Simulation summary

* Fe2Co3Ir2 (C2/m): r2SCAN meta-GGA E_f 0.00 eV per atom
* HfFe5P3 (P21/m): r2SCAN meta-GGA E_f -0.57 eV per atom
* MoNiRh (Imm2): r2SCAN meta-GGA E_f -0.13 eV per atom
* Rb2BaThO4 (P2/m): r2SCAN meta-GGA E_f -2.74 eV per atom
* Ba3Pd2Zn2 (Immm): r2SCAN meta-GGA E_f -0.45 eV per atom
* K2PaTaO6 (P4mm): r2SCAN meta-GGA E_f -3.13 eV per atom
* Sr4Pt3Ge (Pmm2): r2SCAN meta-GGA E_f -0.84 eV per atom
* CsB7O10(OH)2 (C2/c): r2SCAN meta-GGA E_f -2.39 eV per atom